Crystal  Case  Functional  Remark  Infrared intensity (per cell, field normal to the surface) [km/mol]
amorphous SiO2 surface carrying 4.1 × 10¹⁴ OH/cm²  band of the O-H stretch of hydrogen-bonded OH bonded to Si (the lower in wavenumber of 2 such; one mode per cell) at the reacting site before the step O-H* + O-MoCl4* → (O)2MoCl3* + HCl (earlier: MoCl5 binds at O-H and loses Cl as HCl), A_cell = 1.5 nm²  PBEsol  not checked against measurements; one small patch, and a learned potential made the glass  170